Computed values

Ti3TaC (Pm-3m) by DFT-HSE06 -> density of electronic states g(E) within roughly 0.2 eV on either side of the Fermi level 0.852 states/eV per atom